With r2SCAN, we obtain for a Si dangling bond (backed by three C) with added SH near the interface of Al2O3 on 4H-SiC(0001) (0.9 Å into the 4H-SiC from interface 1, the Si face, (0001), of 4H-SiC against Al2O3) (remark: one site in one model; the site was built around H, so may be tight; a lower structure may be missing; the passivant also bonds to other atoms; a nearby site is lower; a lower state of another sort isn't counted; its depth differs with its charge; not checked against measurements) a binding energy with respect to a gas-phase SH radical, positive when bound, with charge q = 0 before and after of 1.36 eV, a binding energy (positive if bound) relative to a free SH radical (Fermi level at mid-gap of 4H-SiC) of 1.36 eV and a binding energy (positive if bound) relative to a free SH radical (Fermi level at the CBM of 4H-SiC) of 0.88 eV. With HSE06, we obtain for a Si dangling bond (backed by three Si) with added SH near the interface of nitrided SiO2 on Si(001) (1.4 Å from interface 1 on the Si side) (remark: one site in one model; the site was built around H, so may be tight; a lower structure may be missing; its depth differs with its charge; not checked against measurements) a binding energy with respect to a gas-phase SH radical, positive when bound, with charge q = 0 before and after of 2.91 eV, a binding energy (positive if bound) relative to a free SH radical, Fermi level at the VBM of Si of 2.91 eV, a binding energy (positive if bound) relative to a free SH radical, Fermi level at mid-gap of Si of 2.91 eV and a binding energy (positive if bound) relative to a free SH radical, Fermi level at the CBM of Si of 2.60 eV.